Ti2NbVO8 in C2/m, no. 12, at a pressure of 1.5 GPa
functional: DFT-PBE
largest V–ligand distance in the first coordination shell: 2.002 Å
volumetric strain: -0.712 %

V2GeO4F2 in Pnma, no. 62, biaxial ε_∥ = +1%, (100) plane
functional: DFT-r2SCAN
largest V–ligand distance in the first coordination shell: 2.023 Å
lattice strain Δd/d_0 of the (100) planes: -1.850 %